First-principles data

Compound; Case; Functional; Remark; Result
gas-phase reaction AlF3(CO) → AlF3 + CO; -; CCSD(T)//PBE0-D3(BJ); -; bond dissociation enthalpy at 298 K 56.2 kJ/mol
beta-gallium(III) oxide; (Mg_Ga + Hᵢ) complex, q = 0, 6-fold coordinated Ga site, host Ga–O bond lengths 1.94–2.07 Å; r²SCAN; such values missed their lab check, which had only other elements; "initial-state Ga 2p binding-energy shift from the perfect crystal (one atom 2.4 Å from the defect's centre) 0.22 eV; initial-state Ga 2p binding-energy shift from the perfect crystal (one atom 2.6 Å from the defect's centre) 0.43 eV; initial-state Ga 2p binding-energy shift from the perfect crystal (one atom 3.4 Å from the defect's centre) 0.14 eV; initial-state Ga 2p binding-energy shift from the perfect crystal (one atom 3.8 Å from the defect's centre) 0.12 eV; initial-state Ga 2p binding-energy shift from the perfect crystal (one atom 4.1 Å from the defect's centre) -0.23 eV"